1. CuPdCaSi₂ (I-4m2): r²SCAN wavelength (dip in reflectance) 430 nm, reflectance (dip in reflectance) 33 %
2. InZnSc (P6₃mc): r²SCAN wavelength (dip in reflectance) 440 nm, reflectance (dip in reflectance) 43 %
3. NiLaC (P4₂/mmc): r²SCAN wavelength (dip in reflectance) 600 nm, reflectance (dip in reflectance) 41 %
4. AlZnTa₄C₂ (P-6m2): r²SCAN wavelength (dip in reflectance) 440 nm, reflectance (dip in reflectance) 42 %
5. LaNbSn3 (P63/mmc): r²SCAN wavelength (dip in reflectance) 620 nm, reflectance (dip in reflectance) 52 %
6. SnAg₄P₁₀ (R3m): r²SCAN wavelength (dip in reflectance) 630 nm, reflectance (dip in reflectance) 36 %
7. La₅SbS₄ (I4/mmm): r2SCAN+rVV10 wavelength (dip in reflectance) 600 nm, reflectance (dip in reflectance) 18 %
8. GaCaN (P4/nmm): r²SCAN wavelength (dip in reflectance) 410 nm, reflectance (dip in reflectance) 22 %
9. Ta₇B₄C₄ (Immm): r²SCAN wavelength (dip in reflectance) 720 nm, reflectance (dip in reflectance) 52 %
10. NH₄AgBr₃ (P-4m2): r²SCAN wavelength (dip in reflectance) 450 nm, reflectance (dip in reflectance) 0.0 %
11. AuPtSc₂ (P4/mmm): r²SCAN wavelength (dip in reflectance) 460 nm, reflectance (dip in reflectance) 17 %
12. Sc2Sb (P4/nmm): r²SCAN wavelength (dip in reflectance) 550 nm, reflectance (dip in reflectance) 33 %
13. SrMn3Ge2 (P63/mmc): r²SCAN wavelength (dip in reflectance) 410 nm, reflectance (dip in reflectance) 34 %
14. ZnTi (P4/mmm): r²SCAN wavelength (dip in reflectance) 520 nm, reflectance (dip in reflectance) 49 %
15. InCa₂Ge₂ (P4/mbm): r²SCAN wavelength (dip in reflectance) 580 nm, reflectance (dip in reflectance) 46 %
16. NiTiZr (P4/nmm): r²SCAN wavelength (dip in reflectance) 460 nm, reflectance (dip in reflectance) 49 %
17. MgSr₂SbO₆ (R-3): r²SCAN wavelength (dip in reflectance) 650 nm, reflectance (dip in reflectance) 1 %
18. IrRhRuMo (Pmmm): r²SCAN wavelength (dip in reflectance) 520 nm, reflectance (dip in reflectance) 69 %
19. Zn₂PdZr (P2₁/m): r²SCAN wavelength (dip in reflectance) 650 nm, reflectance (dip in reflectance) 53 %
20. PtPd₃Mo₂ (Pmm2): r²SCAN wavelength (dip in reflectance) 580 nm, reflectance (dip in reflectance) 59 %
21. ZnBi₂F₁₁ (Ibam): r²SCAN wavelength (dip in reflectance) 690 nm, reflectance (dip in reflectance) 3 %
22. YNb2N4 (Cmcm): r²SCAN wavelength (dip in reflectance) 740 nm, reflectance (dip in reflectance) 31 %
23. Sc5Au2Sb (I4/mcm): r²SCAN wavelength (dip in reflectance) 460 nm, reflectance (dip in reflectance) 35 %
24. NiMgAs (P4/nmm): r²SCAN wavelength (dip in reflectance) 710 nm, reflectance (dip in reflectance) 24 %